Calculated properties

cubic AgO₂ (Pa3̄) by DFT (PBE) => ρ 5.95 g/cm3, ΔE vs. competing phases 118 meV/atom, cohesive energy (E_coh) 2.87 eV atom⁻¹, density of states at the Fermi level 0.54 per eV per atom